r2SCAN meta-GGA predicts that a (101)-oriented surface of CoFe2B2 (space group No. 127) (7.6 Å thick film) (remark: doubtful) has an E_surf of 3.01 J/m2.
r2SCAN+SOC gives the (010) surface of ZnWO4 (space group P21/c) (4.7 Å film) an E_surf of 0.49 J/m2.
r2SCAN meta-GGA predicts that the (111) surface of delta-TiH2 (space group Fm-3m) (15.2 Å film) has an E_surf of 1.34 J/m2.
DFT (PBEsol) gives a (100)-oriented surface of InCd2NaS4 (space group No. 121) (9.0 Å thick film) an E_surf of 0.57 J/m2.
SevenNet-0 (machine-learned potential) predicts that a (100)-oriented surface of Ag2La2O5 (space group No. 12) (12.3 Å thick film) has an E_surf of 0.48 J/m2.
DFT (PBEsol) gives the (110) surface of Nb5Mo (space group P4/mmm) (4.6 Å film) an E_surf of 2.49 J/m2.
DFT (PBEsol) predicts that a (110)-oriented surface of Zn2Ni3La (space group No. 63) (6.1 Å thick film) has an E_surf of 1.42 J/m2.
optB88-vdW predicts that a (010)-oriented surface of GaZnFe4 (space group No. 12) (8.1 Å thick film) (remark: doubtful: it includes the strain energy of another functional's geometry) has an E_surf of 2.35 J/m2.
DFT-LDA predicts that a (10-11)-oriented surface of MoW2Ta2 (space group No. 166) (11.3 Å thick film) (remark: doubtful: it includes the strain energy of another functional's geometry) has an E_surf of 3.87 J/m2.
HSEsol predicts that a (11-20)-oriented surface of CdS (space group No. 160) (10.3 Å thick film) (remark: doubtful: it includes the strain energy of another functional's geometry) has an E_surf of 0.44 J/m2.
PET-OMAD-S+D3(BJ) (machine-learned potential) gives a (0001)-oriented surface of hexagonal YH3O3 (space group No. 176) (8.7 Å thick film) an E_surf of 0.96 J/m2.
r2SCAN+SOC predicts that a (11-20)-oriented surface of Hg3CdS2Te2 (space group No. 160) (10.9 Å thick film) (remark: doubtful: it includes the strain energy of another functional's geometry) has an E_surf of 0.14 J/m2.
DFT (PBEsol) predicts that a (100)-oriented surface of Mo4Ta5 (space group No. 139) (19.3 Å thick film) has an E_surf of 3.71 J/m2.
SCAN+rVV10 gives a (100)-oriented surface of Ru2LaSi2N (space group No. 139) (8.1 Å thick film) (remark: doubtful: it includes the strain energy of another functional's geometry) an E_surf of 2.26 J/m2.
MACE-MPA-0 (machine-learned potential) predicts that a (001)-oriented surface of Mo2BC (space group No. 63) (9.1 Å thick film) has an E_surf of 2.89 J/m2.
MACE-MPA-0 (machine-learned potential) predicts that the (001) surface of TiNb10 (space group C2/m) (18.5 Å film) has an E_surf of 2.40 J/m2.
DFT-LDA gives a (010)-oriented surface of Y6CSe3S2 (space group No. 12) (11.6 Å thick film) (remark: doubtful: it includes the strain energy of another functional's geometry) an E_surf of 1.15 J/m2.
HSE06 hybrid DFT gives a (10-10)-oriented surface of Ni3HfGe2 (space group No. 194) (10.5 Å thick film) (remark: doubtful: it includes the strain energy of another functional's geometry) an E_surf of 1.77 J/m2.
r2SCAN meta-GGA gives a (101)-oriented surface of Fe2BaSe4 (space group No. 87) (12.9 Å thick film) (remark: not the ground state; doubtful) an E_surf of 0.73 J/m2.
PET-OMat-S (machine-learned potential) gives a (10-11)-oriented surface of V4C3 (space group No. 166) (7.5 Å thick film) an E_surf of 3.27 J/m2.
DFT (PBEsol) gives the (010) surface of Hf2PtGe2 (space group C2/m) (4.0 Å film) an E_surf of 1.78 J/m2.
HSE06 hybrid DFT gives a (0001)-oriented surface of TmH3 (space group No. 194) (12.8 Å thick film) (remark: doubtful: it includes the strain energy of another functional's geometry) an E_surf of 0.59 J/m2.
DFT-LDA predicts that a (110)-oriented surface of K2RbP (space group No. 225) (16.8 Å thick film) (remark: doubtful: it includes the strain energy of another functional's geometry) has an E_surf of 0.34 J/m2.
HSE06 hybrid DFT gives a (11-20)-oriented surface of SnZr4C2Se (space group No. 187) (5.1 Å thick film) (remark: doubtful: it includes the strain energy of another functional's geometry) an E_surf of 2.04 J/m2.